Computed values

Compound	Space group	Case	Method	Remark	Result	experiment
ZrS3 (zirconium sulfide)	P2_1/m	+1.5% strain applied along the [100] axis	rev-vdW-DF2	-	frequency of the lowest Γ-point optical mode (negative values denote imaginary frequencies) 77.91 cm⁻¹	-
Ba2AgAuAs2 (barium silver gold arsenide)	P-6m2	-	vdW-DF-C09	-	density of states within about 0.2 eV of the Fermi energy 0.023 states/eV per atom	-
LaCoH6 (lanthanum cobalt hydride)	R-3m	-	r2SCAN meta-GGA	-	a-axis lattice constant 4.535 Å; cell length c 11.36 Å; volumetric mass density 5.020 g/cm³; average nearest-neighbor distance ⟨dNN⟩ 1.640 Å	-
intermetallic YbPdLi4	F-43m	-	DFT (PBEsol)	doubtful	density of states within about 0.2 eV of the Fermi energy 0.829 states/eV per atom	-
VPbAsO6	P312	-	DFT (PBEsol)	-	frequency of the lowest Γ-point optical mode (negative values denote imaginary frequencies) -127.7 cm⁻¹	-
Hf4AlP (hafnium aluminum phosphide)	I422	-	DFT (PBEsol)	-	elastic modulus C33 266.2 GPa; elastic modulus C44 107.9 GPa; orientationally averaged unscreened plasma frequency 2.899 eV; ħω_p,ab 2.573 eV; Drude plasma frequency for light polarized along c 3.461 eV; orientationally averaged ρλ figure of merit 23.95 10⁻¹⁶ Ω m²	-
CaMg3Au4	P4/mmm	-	BEEF-vdW	-	density of states within about 0.2 eV of the Fermi energy 0.343 states/eV per atom	-
intermetallic TaNbCo6Al4	I4/mmm	(001) in-plane biaxial strain of -2.25%	r2SCAN meta-GGA	-	density of states within about 0.4 eV of the Fermi energy 0.445 states/eV per atom; strain energy 15.29 meV atom⁻¹; mean in-plane normal stress in the tension-positive convention -9.052 GPa	-
HfPd2P2	P-3m1	-	HSE06 hybrid DFT	-	enthalpy of formation -0.9 eV atom⁻¹	-
intermetallic HfSc3Ta4Ga4	I4mm	-3% strain applied along the [100] axis	r²SCAN+D3(BJ)-ATM	doubtful	strain energy 15.07 meV atom⁻¹	-
ScAu5	F-43m	-	DFT (PBEsol)	-	enthalpy of formation -0.3 eV atom⁻¹	-
Ag2InGaSe4 (silver indium gallium selenide)	I-4	-	r2SCAN meta-GGA	-	frequency of the lowest Γ-point optical mode (negative values denote imaginary frequencies) 24.10 cm⁻¹	-
MgHgZnSe3 (magnesium mercury zinc selenide)	P3m1	(11-20) in-plane biaxial strain of -1%	DFT (PBEsol)	without LO-TO splitting	ω_max(Γ) 294 cm⁻¹	-
Sc4S (scandium sulfide)	R-3m	-	optB88-vdW	-	density of states within about 0.2 eV of the Fermi energy 1.385 states/eV per atom	-
ordered Sn0.6Si0.4	Imm2	+1% strain applied along the [010] axis	GFN1-xTB (tight binding)	-	strain energy 0.474 meV atom⁻¹; uniaxial stress (+ tensile, − compressive) 0.578 GPa	-
hcp Ru	P63/mmc	+3% uniaxial strain along [0001], other dimensions held	TPSS	-	density of states within about 0.2 eV of the Fermi energy 0.853 states/eV per atom; mean Fermi speed 6.265 10⁵ m/s	-
ordered Ga0.5Al0.5P	Cm	-	PBEsol+D3(BJ)	-	volume per atom 20 Å³ per atom	-
Mg4BeCdTe6 (magnesium beryllium cadmium telluride)	Cm	-	DFT (PBEsol)	-	⟨ε∞⟩ 6.367; directionally averaged long-wavelength refractive index 2.523	-
Rb2HgF5 (rubidium mercury fluoride)	P4/mmm	cell parameters taken from Cs2HgF5	r2SCAN meta-GGA	-	frequency of the lowest Γ-point optical mode (negative values denote imaginary frequencies) -38.99 cm⁻¹	-
Sn2F3Cl	Cmcm	-	PET-MAD-S 1.6 (machine-learned potential)	without LO-TO splitting	ω_max(Γ) 439 cm⁻¹	-
Cd3Mg3S4Se2	P3m1	-	DFT (PBEsol)	-	compression modulus 56 GPa	-
InGa3P2Bi2	P-4m2	-	r2SCAN meta-GGA	-	volume per atom 27 Å³ per atom	-
HfVS2Se2	C2/m	-	r²SCAN+rVV10	-	volume per atom 21 Å³ per atom	-
β-BeO	-	(001) in-plane biaxial strain of +1.2%	HSE06 hybrid DFT	-	computed lowest direct bandgap 8.958 eV	unstrained BeO (P63mc): band gap = 10.6 eV
TaCo3	I4/mmm	-	r²SCAN+rVV10	-	computed energy gap 0.0 eV	-
intermetallic MgHfZrPd	P4mm	-	r²SCAN+SOC	-	volume per atom 20 Å³ per atom	-
InBSb2	P-4m2	-	DFT-LDA	-	volume per atom 24 Å³ per atom	-
intermetallic Mg2CdSc6Ga3	Cmmm	-	DFT (PBEsol)	-	frequency of the lowest Γ-point optical mode (negative values denote imaginary frequencies) 53.42 cm⁻¹	-
Cd6S4SeTe	P3m1	-	LC-ωPBE	-	computed lowest direct bandgap 5.273 eV	-
Ca4Mn4Sn3Ge (calcium manganese tin germanide)	I4mm	cell parameters taken from Sr4Mn4Sn3Ge	HSEsol	-	computed energy gap 0.0 eV	-
intermetallic Ba2PdCuAl6	R-3m	-	HISS	-	volume per atom 23 Å³ per atom	-
Ba2SrPbSe4 (barium strontium lead selenide)	P2/m	-	PET-MAD-S 1.6 (machine-learned potential)	-	volume per atom 33 Å³ per atom	-